First-principles data

1. freestanding (111)-oriented film of cubic ZrO₂ (P-43m, 5 cation layers thick), at -1.5% biaxial strain, bare, held to its symmetry: one-shot HSE06 on r2SCAN+rVV10 orbitals and geometries (remark: not checked against measurements; keeps its phase only while its symmetry is held; the k-mesh can miss a band edge) surface ionization energy at the positive end of the polarization 7.93 eV, ionization energy of the negative polar surface 8.00 eV, P+ surface electron affinity 2.46 eV, Eea (negatively polarised face) 2.53 eV, theoretical E_gap (counting any surface states) 5.47 eV
2. a free-standing (100) film of 4 cation layers cut from non-polar orthorhombic (Pbcn) HfO2, indexed on a 4.9 × 5.7 × 5.2 Å cell, bare: one-shot HSE06 on r2SCAN+rVV10 orbitals and geometries (remark: not checked against measurements; the k-mesh can miss a band edge) energy from the valence band maximum to the vacuum level (average of both surfaces) 8.45 eV, mean of the top- and bottom-surface EAs 2.90 eV, theoretical E_gap (counting any surface states) 5.55 eV
3. polar o-phase (Pca21) Hf₀.₅Zr₀.₅O₂ (111) film with 6 layers of metal ions and vacuum on both sides, polarization along the c axis, alternating Hf/Zr layers, OH⁻ added to the positive side and H⁺ to the negative side, 1 of each per 45 Å² surface cell: one-shot HSE06 on r2SCAN+rVV10 orbitals and geometries (remark: not checked against measurements; sensitive to the arrangement of H; the k-mesh can miss a band edge) surface ionization energy at the positive end of the polarization 7.35 eV, ionization energy of the negative polar surface 6.71 eV, P+ surface electron affinity 2.05 eV, Eea (negatively polarised face) 1.41 eV, theoretical E_gap (counting any surface states) 5.30 eV
4. isolated TiO₂(100) slab of 8 cation layers cleaved from bulk anatase (I41/amd), 2×1 slab model with a 72 Å² cross section, 4 H₂O added to each of its two faces: one-shot HSE06 on r2SCAN+rVV10 orbitals and geometries (remark: not checked against measurements; sensitive to the arrangement of H; the k-mesh can miss a band edge) energy from the valence band maximum to the vacuum level (average of both surfaces) 7.42 eV
5. freestanding (100)-oriented cubic fluorite CeO₂ (Fm-3m) film 7 cation layers thick, bare surfaces: HSE06 on r2SCAN+rVV10 geometries (remark: this method missed its lab check; the k-mesh can miss a band edge) E_vac − E_VBM(bulk) averaged over both surfaces 8.30 eV
6. freestanding 6-cation-layer (-201) slab cleaved from bulk C2/m β-Ga₂O₃, indexed on a 12.2 × 3.0 × 5.8 Å cell, 2×1 cell, with 2 × (O replaced by 2 F) on each face per 45 Å² cell: r2SCAN+rVV10 (remark: the same calculation in HSE06 missed its lab check; the k-mesh can miss a band edge) E_vac − E_VBM(bulk) averaged over both surfaces 8.52 eV
7. wurtzite GaN (10-10) slab model (space group P63mc, 6 cation layers, no substrate), 2×1 slab model with a 33 Å² cross section, 1 H₂O added to each of its two faces: one-shot HSE06 on r2SCAN+rVV10 orbitals and geometries (remark: this method missed its lab check; sensitive to the arrangement of H; the k-mesh can miss a band edge) E_vac − E_VBM(bulk) averaged over both surfaces 5.07 eV
8. wurtzite AlN (0001) slab model (space group P63mc, 3 cation layers, no substrate), 2×2 supercell, 3 OH⁻ adsorbed on the positive surface and as many H⁺ on the negative surface per 33 Å² cell: r2SCAN+rVV10 (remark: not checked against measurements; sensitive to the arrangement of H; the k-mesh can miss a band edge) surface ionization energy at the positive end of the polarization 5.14 eV, ionization energy of the negative polar surface 4.30 eV, P+ surface electron affinity 1.83 eV, Eea (negatively polarised face) 0.99 eV, theoretical E_gap (counting any surface states) 3.30 eV
9. a free-standing (001) film of 6 cation layers cut from polar orthorhombic (Pca21) HfO2, polar axis c, 1×2 cell, with 2 × (OH⁻ added on the positive face and H⁺ added on the negative face), doped with 2 Al for Hf and 1 O vacancy per 52 Å² cell, dopants in the middle layers: one-shot HSE06 on r2SCAN+rVV10 orbitals and geometries (remark: not checked against measurements; the doped film is only metastable; sensitive to the arrangement of H; the k-mesh can miss a band edge) surface ionization energy at the positive end of the polarization 7.19 eV, ionization energy of the negative polar surface 6.52 eV, P+ surface electron affinity 2.10 eV, Eea (negatively polarised face) 1.44 eV, theoretical E_gap (counting any surface states) 5.09 eV
10. a free-standing (100) film of 6 cation layers cut from polar orthorhombic (Pca21) Hf0.5Zr0.5O2, polar axis c, Hf and Zr in alternate planes, 1×2 cell, bare, doped with 1 Ti for Hf per 51 Å² cell, dopants in the middle layers: one-shot HSE06 on r2SCAN+rVV10 orbitals and geometries (remark: not checked against measurements; the doped film is only metastable; the k-mesh can miss a band edge) ionisation energy (face with the higher vacuum level before doping) 8.36 eV, ionisation energy (face with the lower vacuum level before doping) 8.18 eV, electron affinity (face with the higher vacuum level before doping) 3.50 eV, electron affinity (face with the lower vacuum level before doping) 3.32 eV, theoretical E_gap (counting any surface states) 4.86 eV
11. wurtzite ZnO (10-10) slab model (space group P63mc, 6 cation layers, no substrate), 2×1 cell, with 1 × (O replaced by 2 Cl) on each face per 34 Å² cell: one-shot HSE06 on r2SCAN+rVV10 orbitals and geometries (remark: not checked against measurements; the k-mesh can miss a band edge) energy from the valence band maximum to the vacuum level (average of both surfaces) 8.12 eV, mean of the top- and bottom-surface EAs 5.34 eV, theoretical E_gap (counting any surface states) 2.78 eV